compound  space group  method  remark  E_form [eV atom⁻¹]
tetragonal Ca4Ru4BC3  I4mm, #107  DFT-PBEsol  -  0.0
trigonal CoNi3Cu2  P3m1, #156  r2SCAN+rVV10  doubtful: it includes the strain energy of another functional's geometry  0.0
cubic Sr2InSn  Fm-3m, #225  PET-OMat-S (machine-learned potential)  -  -0.5
Ag6SiSO8  I41/amd  MACE-MPA-0+D3(BJ) (machine-learned potential)  -  -1.1
monoclinic SrSnSeS  Cm, #8  DFT-r2SCAN  -  -1.4
Mg4AgGa5  P4/mmm  DFT-PBEsol  -  -0.1
tetragonal Ta2WB2  P4/mbm, #127  PET-OMat-S (machine-learned potential)  -  -0.7
hexagonal YAuSi  P6_3mc, #186  DFT-r2SCAN  -  -0.9
monoclinic Ti3Nb2C4  C2/m, #12  DFT (LDA)  doubtful: it includes the strain energy of another functional's geometry  -0.9
VOF3  Cmc21  r2SCAN+D3(BJ)  -  -2.8
YHg3  P63/mmc  PET-OMAD-S (machine-learned potential)  -  -0.5
monoclinic In3Al2GaP6  Cm, #8  DFT-r2SCAN  -  -0.5